Computed values

| formula | space group | system | method | remark | result |
|---|---|---|---|---|---|
| methylated amorphous SiO₂ as a model for SiOCH, with 2.8 Si–CH₃ nm⁻² and 1.4 OH nm⁻² | - | tricarbonyl(2,3-dimethylbutadiene)ruthenium adsorbed on a full inhibitor layer of (dimethylamino)trimethylsilane (bound by SiMe3(NMe2) + H* → SiC3H9* + C2H7N; 0.7 per nm²), 1.45 nm² supercell, gas pressure 10 Pa | transition-state theory on ωB97M-V//r2SCAN+rVV10 | not checked against measurements; one patch of a glass that a learned potential made; the slab may have a lower form; with estimated vibrations | log10(equilibrium coverage) of the molecularly adsorbed species at 250 °C, as a fraction of sites and with reactions neglected -8.9 |
| formation of Rh(acac)2* + acac* from Rh(acac)3* on Rh(111) | - | acac: acetylacetonate | RPBE//rev-vdW-DF2 | this method puts whole depositions too far uphill | ΔE_rxn (species adsorbed separately) -0.33 eV |
| a shorted capacitor of polar (Pca21) Hf0.5Zr0.5O2 (001) between W(110) electrodes | - | 8 cation planes thick, ordered alloy, bcc W strained to fit the film, abrupt single-domain model, polarization counted from cubic fluorite, with 1/2 O removed and 1/2 F added for each outermost cation at its top interface, polarized away from the top interface, planes counted from the interface that the polarization points away from | r2SCAN+rVV10 | not checked against measurements | cation ⟨q_Bader⟩ in cation layer 7 2.66 e; cation ⟨q_Bader⟩ in cation layer 8 2.28 e |
| a-Al₂O₃ slab with 7.2 surface OH per nm² | - | reaction [C2H5O]* + Mo(cht)(CO)3 → [C2H5O]Mo(cht)(CO)2* + CO (Mo(cht)(CO)3 = tricarbonyl(cycloheptatriene)molybdenum) at a full inhibitor layer of ethanol (bound by EtOH + OH* → C2H5O* + H2O; 5.4 per nm²), 1.11 nm² of surface per supercell | HSE06-D3(BJ)//r2SCAN+rVV10 | not checked against measurements; a spectator ligand has slipped on or left its metal; an unconfirmed saddle; one patch of a glass that a learned potential made; the slab has a lower form | apparent barrier (transition state vs. separated reactants) 1.89 eV; surface reaction barrier starting from the adsorbed state 2.55 eV |
| an O vacancy in amorphous Ga-Zn oxide (Ga:Zn = 1:1) | - | mean over samples | DD-PBE0 | a learned potential made the glass; not checked against measurements | activation energy for long-range migration out of the deepest trap site, charge +2 1.90 eV |
| amorphous indium gallium zinc oxide with an atomic ratio of In:Ga:Zn = 4:2:3 | - | In atom (bonded to 6 O at 2.15 to 2.27 Å), pristine, quenched model 1 | r²SCAN | such values missed their lab check, which had only other elements; a learned potential made the glass | ¹¹⁵In NMR quadrupolar coupling parameter C_Q -134 MHz; quadrupolar asymmetry parameter ηQ 0.64 |
| SiMe3(NEt2) adsorbed on Si(100)-(2×1), with one Cl on each dimer atom | - | coverage 0.85 per nm², intact | r2SCAN+rVV10 | not checked against measurements; the gap nearly closes, so it's sensitive to the cell and method | adsorption energy, defined as E(adsorbate/surface) − E(surface) − E(free adsorbate) -0.52 eV |
| gaseous TaOBr | - | name: bromooxotantalum | ωB97M-V//ωB97X-D3(BJ) | not checked against measurements; a ground state's spin is unsure | ionization energy without geometry relaxation 8.11 eV; adiabatic ionization energy (AIE) 7.86 eV; EA_vert 1.86 eV; adiabatic electron affinity EA_ad 1.96 eV |
| (210)-oriented table salt surface | Fm3̄m | 16.3 Å thick slab, relaxed (1×1) surface cell, cleaved between planes 1.25 Å apart, both surfaces terminated by Na and Cl, topmost Cl atom | r²SCAN | - | outward relaxation relative to the bulk-terminated position 0.05 Å; lateral atomic relaxation from the bulk-truncated position 0.11 Å; QTAIM atomic charge -0.89 e; shortest chlorine-sodium distance 2.697 Å |
| Co substituting for Si at the B20 CoSi(001)/O-terminated α-quartz SiO₂(0001) coincidence interface | - | single antisite per 1.54 nm², domain-matched 8:7 in surface cells, rotated 0°, residual strain of 2.9% and 1.8% in the SiO₂ | r²SCAN | not checked against measurements; an idealized interface, with no sites tried inside the SiO2; the partner has distorted; the host has moments that may be an artifact; the interface was relaxed in a higher electronic state | lowest segregation energy, referenced to a substitutional site in bulk CoSi (negative values favour segregation) -0.95 eV |
| amorphous oxide of Ga and Zn in the atomic ratio 1:5 | - | O atom (bonded to 1 Ga and 2 Zn; 3.62 Å from the defect) at an O vacancy holding two H (charge +2; as one H on metal and a hydroxyl; the missing O was bonded to 2 Ga and 1 Zn; nearest metals Ga at 1.4 Å, Zn at 1.9 Å, Ga at 2.3 Å, Zn at 3.6 Å and Zn at 3.6 Å) | r²SCAN | such values missed their lab check; a learned potential made the glass; includes a lasting rearrangement of the glass | ¹⁷O quadrupole coupling constant (C_Q) 4.49 MHz; quadrupolar asymmetry parameter ηQ 0.41 |
| amorphous Ga2O3 | - | O atom (bonded to 3 Ga; 3.24 Å from the defect) at interstitial H (charge +1; as a hydroxyl; nearest metals Ga at 2.3 Å, Ga at 2.4 Å, Ga at 2.4 Å, Ga at 2.8 Å and Ga at 3.0 Å) | r²SCAN | such values missed their lab check; a learned potential made the glass | ¹⁷O quadrupole coupling constant (C_Q) 5.93 MHz; quadrupolar asymmetry parameter ηQ 0.34 |